First-principles data

## CdAt2 [I-42d]
mTASK results
hole effective mass (harmonic mean over directions): 0.847 m_e

## TiSnS4 [I-4]
GLLB-SC results
hole effective mass (harmonic mean over directions): 0.887 m_e

## SiH8 [I-4m2], at 2 gigapascals
GLLB-SC results
hole effective mass (harmonic mean over directions): 2.251 m_e

## CaK2I4 [C2/m]
WC results
hole effective mass (harmonic mean over directions): 0.915 m_e

## Na2MnS2 [Ibam]
DFT-LDA results
remark: not the ground state
hole effective mass (harmonic mean over directions): 0.631 m_e
largest local spin magnetic moment μ_spin: 4.520 Bohr magnetons

## chlorine azide (N3Cl) [Cmc21], at 2 gigapascals
rev-vdW-DF2 results
remark: doubtful
hole effective mass (harmonic mean over directions): 5.556 m_e

## BaSiO3 [P212121], -3.6% biaxial strain in the (100) plane
DFT (PBEsol) results
hole effective mass (harmonic mean over directions): 9.143 m_e
strain energy per atom: 15.39 meV atom⁻¹
mean in-plane stress (negative in compression): -4.314 GPa

## CH2As4 [P1]
DFT-LDA results
hole effective mass (harmonic mean over directions): 0.931 m_e

## CsCrSb2S7 [C2]
DFT (PBEsol) results
hole effective mass (harmonic mean over directions): 3.364 m_e
largest local spin magnetic moment μ_spin: 2.635 Bohr magnetons

## cubic perovskite KTO, +2% biaxial strain parallel to (110), zero out-of-plane strain
DFT (PBEsol) results
remark: doubtful
hole effective mass (harmonic mean over directions): 1.503 m_e

## KCrTeO6 [P312], at 5 gigapascals
LAK results
hole effective mass (harmonic mean over directions): 2.365 m_e
largest local spin magnetic moment μ_spin: 1.210 Bohr magnetons

## In5Ga2P5As2 [Imm2]
DFT (r2SCAN) results
hole effective mass (harmonic mean over directions): 0.161 m_e

## Cs3TeO4F [I4/mcm]
DFT (r2SCAN) results
remark: doubtful
hole effective mass (harmonic mean over directions): 2.437 m_e

## C5H4N2O2 [P21/m]
HSE06+D3 results
remark: doubtful
hole effective mass (harmonic mean over directions): 6.656 m_e

## C26H8F4N4S2 [P21/c], at 1.5 GPa
r2SCAN+D3(BJ) results
hole effective mass (harmonic mean over directions): 2.477 m_e

## C16H11IS [P1]
r2SCAN+D3(BJ) results
remark: doubtful
hole effective mass (harmonic mean over directions): 5.992 m_e

## Sn2TiS4Se2 [P3m1]
r2SCAN+D3(BJ) results
hole effective mass (harmonic mean over directions): 0.525 m_e

## Sc2GeO5 [C2/c], uniaxial strain ε = +1% along [010]
r2SCAN+rVV10 results
remark: doubtful
hole effective mass (harmonic mean over directions): 2.727 m_e

## AlGaS2Te [Pmm2], +1.5% [100]/[001] shear strain
TM results
hole effective mass (harmonic mean over directions): 2.030 m_e

## Y4Ag4Se3STe4 [Pm]
DFT (PBEsol) results
hole effective mass (harmonic mean over directions): 0.727 m_e

## titania(B), uniaxial strain ε = +1% along [100]
DFT (r2SCAN) results
remark: doubtful
hole effective mass (harmonic mean over directions): 3.902 m_e
observed: unstrained TiO2 (anatase, I41/amd): hole mass = 0.8 m_e

## Mg7S3Te4 [R3m]
DFT (r2SCAN) results
hole effective mass (harmonic mean over directions): 0.562 m_e

## TlNbO4 [P2/c]
DFT (PBEsol) results
remark: doubtful
hole effective mass (harmonic mean over directions): 1.277 m_e

## SrGeCl6 [R-3m]
DFT (PBEsol) results
hole effective mass (harmonic mean over directions): 2.583 m_e
C11: 6.37 GPa
C12: 2.76 GPa
C13: 11.88 GPa
C33: 70.03 GPa

## C10H10Br2N2Pd [C2/m]
rVV10 results
remark: doubtful
hole effective mass (harmonic mean over directions): 4.299 m_e

## C6H18Cr2N12 [R-3]
rVV10 results
remark: doubtful
hole effective mass (harmonic mean over directions): 7.220 m_e

## C5H6IN3O2 [P212121], at 1 gigapascals
HSE06+D3(BJ) results
remark: doubtful
hole effective mass (harmonic mean over directions): 5.957 m_e

## tetragonal tungsten(VI) oxide [P4/ncc], uniaxial strain ε = +2.4% along [100]
DFT (PBEsol) results
remark: doubtful
hole effective mass (harmonic mean over directions): 1.609 m_e

## CaPtO3 [P6322]
hybrid DFT (HSE06) results
remark: doubtful
hole effective mass (harmonic mean over directions): 2.282 m_e

## C7H5Br2NO2 [P-1]
rVV10 results
hole effective mass (harmonic mean over directions): 2.881 m_e

## SnMgO2 [P21/m]
DFT (PBEsol) results
hole effective mass (harmonic mean over directions): 1.197 m_e

## Ba4Hf3O10 [I4/mmm]
mTASK results
remark: doubtful
hole effective mass (harmonic mean over directions): 1.539 m_e